First-principles data

When SnZrSe4 (space group #74) is calculated with MACE-MPA-0 (machine-learned potential), the B0 is 25 GPa. When bct elemental tin (space group #139) is calculated with PET-OMAD-S (machine-learned potential), the B0 is 53 GPa. In experiments on it, the bulk modulus is 56.65 GPa (body-centered tetragonal, high-pressure phase, extrapolated to zero pressure, diamond anvil XRD). When Ga2Y (space group #191) is calculated with DFT (PBEsol), the B0 is 81 GPa. When NaCl-type aluminium arsenide is calculated with GFN1-xTB (tight binding), the B0 is 91 GPa. In experiments on AlAs (F-43m), the bulk modulus is 78.1 GPa. We ran MACE-MPA-0 (machine-learned potential) on ordered PtNiSi0.5Ge1.5 (space group #6) and found that its B0 is 142 GPa. When TaOS (space group Cmmm) is calculated with DFT (PBE), the B0 is 170 GPa. When ordered Ba0.5Sr0.5F2 (space group #166) is calculated with optB88-vdW, the B0 is 77 GPa. When ordered Sn0.5Ge0.5 (space group #194) is calculated with PET-OMat-S (machine-learned potential), the B0 is 45 GPa. We ran DFT (PBEsol) on Sn2In2Au (space group #107) and found that its B0 is 57 GPa. We ran MACE-MPA-0 (machine-learned potential) on TaTiRu2 (space group P4/mmm) and found that its B0 is 225 GPa. When Au5Sb (space group #155) is calculated with PET-OMat-S (machine-learned potential), the B0 is 115 GPa. When Ca3Mg2 (space group P4/mbm) is calculated with SevenNet-l3i5 (machine-learned potential) (remark: doubtful: it relaxed to a cell whose proportions differ from the given one's by over 8%), the B0 is 25 GPa.